MoO2Cl2 adsorbed on a full inhibitor layer of butanethiol (bound by BuSH + F* → C4H9S* + HF; 4.2 per nm²) on a-HfO₂ with 6.7 F/nm² (supercell area of 1.19 nm²) was studied in transition-state theory on r2SCAN+rVV10 (remark: not checked against measurements; one patch of a glass that a learned potential made; the slab has a lower form; with estimated vibrations), where its Arrhenius E_des for intact molecular desorption at 400 °C equals 0.90 eV, its base-10 logarithm of the Arrhenius A factor for non-dissociative desorption in s⁻¹ at 400 °C equals 18.0, its common logarithm of k_des in s⁻¹ for the molecularly adsorbed species leaving intact at 250 °C equals 9.3, its common logarithm of k_des in s⁻¹ for the molecularly adsorbed species leaving intact at 400 °C equals 11.3 and its common logarithm of k_des in s⁻¹ for the molecularly adsorbed species leaving intact at 550 °C equals 12.5. The reaction Ru(cymene)(chd) → Ru(chd)* + cymene* (Ru(cymene)(chd) = (1,3-cyclohexadiene)(p-cymene)ruthenium) at a full inhibitor layer of acetylacetone (enol) (bound by Hacac → C5H7O2* + ½ H2; 3.4 per nm²), less one molecule per cell, on TiN (100), bare (cell footprint 1.78 nm², gas pressure set to 10 Pa) was studied in transition-state theory on r2SCAN+rVV10 (remark: not checked against measurements; from a constrained structure, not a true saddle; its electronic state is in doubt; the final products' energy is unknown; with estimated vibrations), where its common logarithm of the net per-site reaction rate in s⁻¹ at 150 °C, competition from other reactions ignored equals -55.5, its common logarithm of the net per-site reaction rate in s⁻¹ at 250 °C, competition from other reactions ignored equals -45.4 and its common logarithm of the net per-site reaction rate in s⁻¹ at 350 °C, competition from other reactions ignored equals -38.5.